DFT results

| compound | system | method | remark | depth of the bulk conduction band minimum below the mean vacuum level of the two faces [eV] |
|---|---|---|---|---|
| substrate-free HfO₂ film 2 cation layers thick, cut parallel to the (-111) plane of the monoclinic P21/c crystal | in-plane lattice: relaxed, reference area: as cut, surfaces: bare | HSE06 on r²SCAN+rVV10 geometries | not checked against measurements; the k-mesh can miss a band edge | 2.29 |